First-principles data

Formula & Symmetry & Method & Result \\
\hline
Ba3SrCu4O8 & Cm & MACE-MPA-0 (machine-learned potential) & shear modulus (Hill average) 36.17 GPa; Young's modulus (Hill average) 94.55 GPa; highest zone-centre vibration of the computed cell 539.8 cm⁻¹; energy of mixing from SrCuO2 and BaCuO2 in the Cmcm structure 10.80 meV/atom; Poisson's ratio (Hill average) 0.307; longitudinal speed of sound in a polycrystal 4.835 km/s \\
rhombohedral ScAl$_2$GaO$_6$ & R3 & SevenNet-0 (machine-learned potential) & shear modulus (Hill average) 94.69 GPa; Young's modulus (Hill average) 246.2 GPa; elastic constant C11 357.0 GPa; elastic constant C12 160.8 GPa; elastic constant C13 121.8 GPa; elastic constant C33 330.3 GPa \\
tetragonal Ti$_5$Mo$_3$ & P4/mmm & PET-OMAD-S (machine-learned potential) & shear modulus (Hill average) 10.83 GPa; Young's modulus (Hill average) 31.65 GPa; elastic constant C11 189.7 GPa; elastic constant C12 111.8 GPa; elastic constant C13 110.2 GPa; elastic constant C33 160.4 GPa \\
orthorhombic Ti$_3$Nb$_3$C$_2$ & Pmm2 & PET-MAD-S 1.6 (machine-learned potential) & shear modulus (Hill average) 72.23 GPa; Young's modulus (Hill average) 187.4 GPa; highest zone-centre vibration of the computed cell 704.0 cm⁻¹; energy of mixing from Nb3C and Ti3C in the Pmmn structure 7.390 meV/atom; Poisson's ratio (Hill average) 0.297; longitudinal speed of sound in a polycrystal 6.311 km/s \\
triclinic Se$_2$F & P1 & rVV10 & shear modulus (Hill average) 9.20 GPa; Young's modulus (Hill average) 24.08 GPa; Poisson's ratio (Hill average) 0.308 \\
Nb2CSb & R-3m & PET-MAD-S 1.6 (machine-learned potential) & shear modulus (Hill average) 62.52 GPa; Young's modulus (Hill average) 166.6 GPa; elastic constant C11 220.0 GPa; elastic constant C12 115.4 GPa; elastic constant C13 137.4 GPa; elastic constant C33 293.2 GPa \\
ZnHgGe2P3As & P1 & SevenNet-l3i5+D3(BJ) (machine-learned potential) & shear modulus (Hill average) 24.27 GPa; Young's modulus (Hill average) 65.58 GPa; highest zone-centre vibration of the computed cell 346.5 cm⁻¹; energy of mixing from Hg2Ge2P3As and Zn2Ge2P3As in the C2 structure 6.461 meV/atom; Poisson's ratio (Hill average) 0.351; longitudinal speed of sound in a polycrystal 4.379 km/s \\
monoclinic Ti$_3$Pd$_7$ & C2/m & MEAM (force field) & shear modulus (Hill average) 46.77 GPa; Young's modulus (Hill average) 128.9 GPa; Poisson's ratio (Hill average) 0.378; longitudinal speed of sound in a polycrystal 4.928 km/s; transverse speed of sound in a polycrystal 2.182 km/s; elastic Debye temperature 297.1 K \\
orthorhombic CuAlSeTe & I2$_1$2$_1$2$_1$ & r2SCAN & shear modulus (Hill average) 28.74 GPa; Young's modulus (Hill average) 74.69 GPa; Poisson's ratio (Hill average) 0.299; longitudinal speed of sound in a polycrystal 4.460 km/s; transverse speed of sound in a polycrystal 2.386 km/s; elastic Debye temperature 273.4 K \\
trigonal RuCoPbO$_6$ & P312 & CHGNet 0.3.0 (machine-learned potential) & shear modulus (Hill average) 20.00 GPa; Young's modulus (Hill average) 51.07 GPa; elastic constant C11 110.4 GPa; elastic constant C12 55.99 GPa; elastic constant C13 21.67 GPa; elastic constant C33 27.09 GPa \\
monoclinic NbPtGe & P2$_1$/m & MACE-MPA-0 (machine-learned potential) & shear modulus (Hill average) 65.89 GPa; Young's modulus (Hill average) 179.3 GPa; Poisson's ratio (Hill average) 0.360; longitudinal speed of sound in a polycrystal 4.938 km/s; transverse speed of sound in a polycrystal 2.308 km/s; elastic Debye temperature 306.1 K \\
rhombohedral CaPdCuGa & R3m & PET-OMAD-S (machine-learned potential) & shear modulus (Hill average) 25.05 GPa; Young's modulus (Hill average) 64.84 GPa; elastic constant C11 134.7 GPa; elastic constant C12 62.73 GPa; elastic constant C13 22.65 GPa; elastic constant C33 54.48 GPa \\